First-principles data

Compound & Space group & Method & Result \\
\hline
NbVCl6 & Fm-3m & PBEsol & formation energy -1.14 eV atom⁻¹ \\
orthorhombic ordered Ge1.5Si1.5C2 & #44 & PBEsol & reflectance R at λ = 589 nm 18.95 %; n at 589 nm 2.405; k (589 nm) 0.524; n at 193 nm 2.384; k (193 nm) 2.793 \\
tetragonal CaAl2Te4 & #97 & PET-OMat-S (machine-learned potential) & formation energy -0.77 eV atom⁻¹ \\
monoclinic MnCo4Ni & #10 & PBEsol & magnetic moment per atom 1.50 μB per atom \\